Calculated properties

According to r2SCAN, PmZnSbO (space group P4/nmm, #129) has an electron effective mass of 0.20 m_e.

According to r²SCAN+rVV10, In<sub>2</sub>Sn<sub>3</sub>Br<sub>8</sub> (space group C2/m, #12) has an electron effective mass of 0.45 m_e.